With rev-vdW-DF2, we obtain for the transition state for diffusion of B into the Mo(100) surface (1.3 B atoms/nm², between its most stable site on the surface and that up to 2.15 Å deep) (remark: the saddle leads to a state with a displaced host atom) a height of B above the clean surface's top atoms of 0.31 Å, a distance from B to the nearest Mo of 2.16 Å and a Bader charge of B of -0.69 e.

Calculations on S at the symmetric tilt GB in hcp Ru with boundary plane (101̄3) and tilt axis [12̄10] (solute in place of Ru, solute density per area 1.5 nm⁻²) with r²SCAN yield a shortest S-Ru distance of 2.36 Å, a Bader charge of the S solute of -0.60 e and an expansion normal to the boundary, relative to the clean one of -0.03 Å.

With r²SCAN, we obtain for an O atom (bonded to 2 In and 1 Ga; to 3 In and 1 Ga without the defect; 2.52 Å from the defect) at an O vacancy with one H 3.7 Å away (charge -1; as H on metal; the missing O was bonded to 2 In and 1 Ga; the metals nearest to the vacant site are In at 2.0 Å, In at 2.0 Å, In at 3.4 Å, In at 3.4 Å and In at 3.5 Å) in amorphous In-Ga mixed oxide with a molar In-to-Ga ratio of 3:1 (remark: not checked against measurements; a learned potential made the glass; metals trap two of the electrons, and in HSE06 such forms are almost never as stable as charge +1; without the cell's charged background, about 0.2 eV higher per unit of positive charge; with the core hole its sign may differ) an initial-state O 1s binding-energy shift (relative to its element's mean in the defect-free film) of -0.24 eV and an initial-state O 1s binding-energy shift (relative to the same atom without the defect) of -0.36 eV.

Calculations on the H interstitial near the SiO₂/4H-SiC(11̄00) interface (d = 5.6 Å from interface 2 into a-SiO₂, bonding: 1 O (q = +1), 1 O (q = -1)) with HSE (remark: one site in one model; includes a wider rearrangement of the stack; its rebonding leaves an atom further out short of a bond; involves a charge that breaks a bond of the interface's own; the H stays a proton, with its electrons on the stack's own atoms; not converged with the cell's size; its depth differs with its charge; this method missed its lab check; includes rebonding) yield a mass-weighted displacement ΔQ between the charge states (+1/-1) of 18.5 amu^½ Å.

With PBEsol on HSE06 geometries, we obtain for Be_{Ga}–S_{O} in monoclinic Ga₂O₃ (charge 0, spin 1/2, on the Ga site with 4 O at a mean 1.84 Å and the O site with 3 Ga at a mean 1.91 Å, about Cs symmetry, nucleus: Ga with 5 O at 1.93 to 2.11 Å and 1 S at 2.32 Å, 2.32 Å from the atom with the most spin, mean of 2 alike) (remark: this charge is never the stable one) a quadrupole coupling eQVzz/h of ⁶⁹Ga of -8.58 MHz and a net spin on the atom (in its Voronoi cell) of -0.001 electrons.

With rev-vdW-DF2, we obtain for CHCCHCHCC on the (100) surface of rhodium a net Bader charge on the adsorbate of -0.87 e, a work function change on adsorption (one adsorbate per 1.16 nm²) of -0.49 eV and a highest harmonic wavenumber of the adsorbate of 3031 cm-1.

With PBEsol on HSE06 geometries, we obtain for the Mo_{Sn} defect in rutile SnO₂ (P4₂/mnm, No. 136) (charge 0, spin 1, about C2h symmetry, nucleus: O with 1 Mo at 2.03 Å and 2 Sn at 2.07 to 2.08 Å, 2.03 Å from the atom with the most spin, mean of 2 alike) (remark: not a gapped ground state in this method) an isotropic ¹⁷O hyperfine coupling a of -0.50 MHz, an axial ¹⁷O hyperfine coupling b (A∥ = a + 2b) of 0.92 MHz, a quadrupole coupling eQVzz/h of ¹⁷O of 4.16 MHz and a net spin on the atom (in its Voronoi cell) of 0.048 electrons.

Calculations on the Nb_{Hf} defect in monoclinic HfO₂ (P2₁/c, No. 14) (charge 0, spin 1/2, about C1 symmetry, nucleus: Nb with 7 O at 2.00 to 2.26 Å, part of the defect and with the most spin) with PBEsol on HSE06 geometries (remark: transition-metal guests' couplings missed their lab check; much of the isotropic part may be the PAW potential's error; the PAW potential put a test molecule's isotropic part far off; the orbital term is left out, and may be large) yield an isotropic ⁹³Nb hyperfine coupling a of -135 MHz.

With r²SCAN molecular dynamics, we obtain for one impact of a neutral 25 eV Ar atom on Si(100)-(2×1), with one H on each dimer atom, after 6.8 exchanges per nm² of H for F (incident along the normal, aimed at a point 0.1 Å from the highest Si atom, on a line that passes 0.59 Å from F 1.5 Å above the top and 0.10 Å from Si at the top, slab at 0 K) (remark: not checked against measurements; one trajectory, not a mean) a number of the slab's bonds left broken (between the atoms that remain, after relaxing) of 2 and a number of new bonds in the slab (between the atoms that remain, after relaxing) of 2.

With DD-PBE0 on HSE06 geometries, we obtain for the Co_{Al} defect in sapphire (Al₂O₃) (charge -2, spin 1, about C3 symmetry, nucleus: Al with 6 O at 1.78 to 2.00 Å, 3.56 Å from the atom with the most spin, mean of 3 alike) a quadrupole coupling eQVzz/h of ²⁷Al of -5.97 MHz and a net spin on the atom (in its Voronoi cell) of 0.001 electrons.

Calculations on vanadium at the Ti position in rutile TiO₂ (P4₂/mnm, No. 136) (charge 0, spin 1/2, about C2v symmetry, nucleus: O with 3 Ti at 1.93 to 2.00 Å, 5.45 Å from the atom with the most spin, mean of 4 alike) with PBEsol on HSE06 geometries (remark: its structure isn't quite that of the measured centre) yield an isotropic ¹⁷O hyperfine coupling a of -1.45 MHz, an axial ¹⁷O hyperfine coupling b (A∥ = a + 2b) of 0.03 MHz and a net spin on the atom (in its Voronoi cell) of 0.000 electrons.

Calculations on Cl_{O}–Ge_{Zr} in monoclinic ZrO₂ (charge 0, spin 1/2, on the O site with 3 Zr at a mean 2.09 Å, about C1 symmetry, nucleus: Ge with 4 O at 1.82 to 2.16 Å and 1 Cl at 2.43 Å, part of the defect and with the most spin) with r²SCAN on HSE06 geometries (remark: this charge is never the stable one; the isotropic part lacks core polarization) yield an isotropic ⁷³Ge hyperfine coupling a of -1079 MHz and an axial ⁷³Ge hyperfine coupling b (A∥ = a + 2b) of -11.5 MHz.

Calculations on the bond-breaking step SiICH₃* → CH₃* + SiI* on C54-TiSi₂(131) (a < b < c) terminated in Si/Ti with rev-vdW-DF2 yield a C-Si distance in the transition state (breaking bond) of 2.27 Å, a magnitude of the transition state's imaginary frequency (rigid slab) of 250 cm-1, a net Bader charge on the adsorbate in the transition state of -0.69 e and a zero-point correction to the forward barrier of -0.06 eV.

With HISS, we obtain for P_{N}–Fᵢ in wurtzite GaN (P6₃mc, No. 186) (net magnetization 0 μB (q = +3), 1 μB (q = +2), metastable geometry for q = +2) (remark: it has rearranged away from the named sites; one charge is never the lowest (negative U); from an extrapolated curve; such values missed their lab check) a relaxation energy (charge +2, from the geometry of charge +3) of 1.15 eV and a Huang Rhys factor (charge +2, from the geometry of charge +3) of 40.

With PBE0-D3(BJ) on r²SCAN+rVV10 geometries, we obtain for the reaction Si-N + CH3OH → Si-OCH3 + H-N of one molecule with one Si-N bond in amorphous Si2N2O (at one 1.75 Å bond picked as typical, with the attacked Si bonded to 1 O and 3 N, and the leaving N to 3 Si at angles of 87° and 134° to the bond) (remark: the same calculation in r2SCAN+rVV10 missed its lab check on reaction energies; a learned potential made the glass; other bonds change too; the attacked bond doesn't fully break) a reaction energy (from the free gas and the empty glass, negative if favourable) of 1.76 eV.

With rev-vdW-DF2, we obtain for Pd_5/SiO₂(101) (α-cristobalite, 2.4 OSiMe3 nm⁻², 2.4 OH nm⁻²) (not reacted with the substrate) (remark: the same calculation in r2SCAN+rVV10 missed its lab check; may include a change of the surface itself; an atom lies within the surface; the flat form isn't level) an energy of the heaped or upright form less the flat-lying form of -1.27 eV.

With r²SCAN on r²SCAN+rVV10 geometries, we obtain for a surface O atom (bonded to N of the adsorbate; 2.7 Å above the adsorbate-free surface's top heavy atom) beside reacted NF3 (split into NO (with O from the slab, on La and O) and 3 × F (on La)) on bare hexagonal La2O3(0001) (coverage 0.83 per nm²) (remark: other products may be lower; a little less sure, as it converged slowly) a Bader charge of O (with the core hole, counting its charge) of -0.39 e.

With LDA on PBEsol geometries, we obtain for randomly placed Si vacancies in LaSi2 (I41/amd) (6.2 per 100 lattice sites, or 9% of the Si sites) (remark: from only one cell) a density of states at the Fermi level of 0.46 states/(eV atom).

Calculations on an O atom (bonded to 3 Ga; 2.64 Å from the defect) at an O vacancy holding one H (charge +1; as H on metal; the missing O was bonded to 2 Ga and 1 Zn; nearest metals Ga at 1.7 Å, Zn at 2.0 Å, Ga at 2.5 Å, Ga at 2.8 Å and Ga at 3.2 Å) in amorphous Ga-Zn mixed oxide with a molar Ga-to-Zn ratio of 5:1 with LAK on r²SCAN geometries (remark: such values missed their lab check; a learned potential made the glass) yield a quadrupole coupling C_Q of ¹⁷O of 5.83 MHz.

With harmonic transition-state theory on rev-vdW-DF2, we obtain for the reaction MoO2Br2* → MoO2Br* + Br* on Si-terminated Mo3Si(110) precovered with 3.7 N(CH3)2 per nm² (1.35 nm² cell) (remark: this method missed its lab check on clean surfaces' barriers; the layer rearranges into a higher form than its reference, and a lower one may exist; the barrier may be too high, as the path starts above the reactants' lowest state; the search may have missed a lower arrangement of the layer; may be too fast, as any rise to the separated fragments isn't counted) a log10 of the forward rate constant in s⁻¹ (200 °C) of 3.6, a log10 of the forward rate constant in s⁻¹ (300 °C) of 5.2 and a log10 of the forward rate constant in s⁻¹ (400 °C) of 6.3.

With r²SCAN, we obtain for interstitial O near the interface of orthorhombic Hf0.5Zr0.5O2(100) on amorphous SiO2 (4.4 Å into the amorphous SiO2 from interface 1, bonded to 2 Si at charge 0, bonded to 2 Si at charge -2, Fermi level at the VBM of orthorhombic Hf0.5Zr0.5O2, against O2 molecules) (remark: one site in one model; the defect moves or rebonds away from this site; not converged with the cell's size; its depth differs with its charge; not checked against measurements) a formation energy (charge -2) of 6.89 eV.

Calculations on Ga_{Ge}–Liᵢ in Ge-I (at the measured lattice, charge 0, C3v symmetry, local vibrational mode: the highest of 2, mainly a stretch of Ga-Li) with r²SCAN yield an isotope shift of the harmonic wavenumber (⁶Li in place of ⁷Li at the defect's Li) of 25.3 cm-1.

Calculations on the recoil ejection of H from the surface of H-passivated Si₀.₅Ge₀.₅(100)-2×1 (one H on every dimer atom) after an uptake of 3.3 HCl/nm² (1.22 nm² slab at 0 K, H launched along the outward normal from 2.10 Å below the top atom, 1 bond to substrate Ge) with r²SCAN (remark: on a coarse k-mesh that may miss the band edges) yield a computed band gap of the slab (before the kick) of 1.85 eV.

Calculations on one additional C atom incorporated in an amorphous W₃₆Si₁₄N₅₀ matrix (mean across simulation boxes, uncorrected for zero-point motion) with RPBE on rescaled r²SCAN geometries (remark: not checked against measurements; a cell of the glass isn't fully settled; the settled glass's own saddles weren't calculated, which makes the barrier unsure; the glass itself settled at a saddle, which makes this unsure; leaves out a cell with no converged saddle; for H in metallic glasses such barriers are mostly above the measured ones; a learned potential made the glass) yield an activation energy of permeation (per atom, from diamond) of 3.13 eV.